According to HSE06, Tl2Hg3S4 (thallium mercury sulfide) (C2) has a calculated smallest valence-to-conduction band separation at the same k-point of 2.38 eV. At the HSE06 level, NaLiLu2O4 (sodium lithium lutetium oxide) (R-3m) shows a calculated smallest valence-to-conduction band separation at the same k-point of 5.88 eV, a ρ of 7.43 g/cm³ and a decomposition energy (negative if stable) of 46 meV atom⁻¹.